PET-OMAD-S (machine-learned potential) gives cubic AgV7 in Im-3m, cubic a formation enthalpy of 0.2 eV/atom.
DFT-PBEsol predicts that rhombohedral InFe3Mg2 in R-3m, rhombohedral has a formation enthalpy of 0.1 eV/atom.
hybrid DFT (HSE06) gives monoclinic Co4Ni4Si3Ge in Pm, monoclinic (remark: doubtful: it includes the strain energy of another functional's geometry) a formation enthalpy of -0.2 eV/atom.
DFT (r2SCAN) gives tetragonal Ag3ZnCu2Sc6 in I4mm, tetragonal a formation enthalpy of -0.3 eV/atom.